r2SCAN on HSE06 geometries gives substitutional Zn next to a Li interstitial (Zn_{Si}–Li_{i}) in diamond cubic Si (Fd-3m) (charge 0, spin 1/2, about C1 symmetry, nucleus: Si with 3 Si at 2.33 to 2.37 Å, 1 Zn at 2.50 Å and 1 Li at 2.68 Å, with the most spin) (remark: probably depends on the cell's size; the isotropic part lacks core polarization) an isotropic ²⁹Si hyperfine coupling a of -63.3 MHz and an axial ²⁹Si hyperfine coupling b (A∥ = a + 2b) of -19.7 MHz. HSE predicts that a substitutional N impurity at the C site next to antisite Si on the C sublattice (NC–SiC) in 4H-SiC (P6_3mc) (4H polytype, charge 0, spin 1/2, on the hexagonal site of C and the quasi-cubic site of C, about Cs symmetry, nucleus: Si with 3 C at 1.87 to 1.90 Å and 1 N at 1.88 Å, 2.78 Å from the atom with the most spin) (remark: this charge is never the stable one; the isotropic part lacks core polarization) has an isotropic ²⁹Si hyperfine coupling a of -7.75 MHz and an axial ²⁹Si hyperfine coupling b (A∥ = a + 2b) of -6.93 MHz. HSE predicts that a substitutional B impurity at the Si site next to a substitutional Zr impurity at the Si site (BSi–ZrSi) in α-quartz SiO2 (P3_221) (charge 0, spin 1/2, about C1 symmetry, nucleus: Si with 4 O at 1.60 to 1.61 Å, 4.3 Å from the atom with the most spin) (remark: the isotropic part lacks core polarization) has an isotropic ²⁹Si hyperfine coupling a of -1.23 MHz and an axial ²⁹Si hyperfine coupling b (A∥ = a + 2b) of -0.21 MHz. PBEsol on HSE06 geometries predicts that a substitutional vanadium impurity at the Si site in beta-Si3N4 (charge -2, spin 3/2, about Cs symmetry, nucleus: Si with 4 N at 1.66 to 1.75 Å, 3.18 Å from the atom with the most spin, mean of 2 alike) (remark: the isotropic part lacks core polarization) has an isotropic ²⁹Si hyperfine coupling a of -18.9 MHz and an axial ²⁹Si hyperfine coupling b (A∥ = a + 2b) of -0.64 MHz.